DFT results

Crystal; Space group; Case; Theory; Remark; E_vac − E_F [eV]; observed
tetragonal SrCa (110); P4/mmm, tetragonal; 11.5 Å slab; hybrid DFT (HSE06); -; 2.6; -
orthorhombic Al₂InGaTe₃Se (010); Immm, orthorhombic; 14.6 Å slab; DFT-LDA; -; 4.5; -
trigonal W₂Mo (101̄0); P3̄m1, trigonal; 11.5 Å slab; DFT-LDA; -; 4.6; -
hexagonal RhAl₃ (112̄0); P6̄m2, hexagonal; 8.7 Å slab; DFT (PBE); -; 4.1; -
tetragonal AuNiSn (001); I4/mmm, tetragonal; 6.3 Å slab; DFT (r2SCAN); -; 4.6; -
cubic Mg₂ZnPd (110); Fm3̄m, cubic; 6.9 Å slab; DFT (PBE); -; 3.9; -
tetragonal NbRuCoAl (110); P4mm, tetragonal; 6.5 Å slab; DFT (PBE); -; 4.7; -
trigonal CdMn₃Te₄ (101̄0); P3̄m1, trigonal; 11.0 Å slab; DFT (PBE); not the ground state; 4.7; -
delta-titanium nitride (001); -; 10.5 Å slab; DFT (PBE); -; 2.8; TiN (Fm-3m): work function 3.75 eV
Hf3SSe2Te3; -; neutral Te vacancy (site 2 of 3) in a sheet, 27-atom cell; DFT (PBE); doubtful; 4.5; -
tetragonal ScCuP₂ (100); P4/nmm, tetragonal; 5.4 Å slab; DFT (PBE); -; 4.6; -
PdNiGe2; Pmn21; (100) surface, 5.3 Å film; DFT (PBEsol); -; 4.4; -